Computed values

crystal & case & functional & remark & indium-115 quadrupolar coupling C_Q [MHz] \\
\hline
amorphous InGaZnO4 (cooled at 270 K/ps) & In atom (bonded to 5 O at 2.08 to 2.24 Å), defect-free, quenched sample 8 & r2SCAN with semicore states & such values missed their lab check, which had only other elements; a learned potential made the glass & 272 \\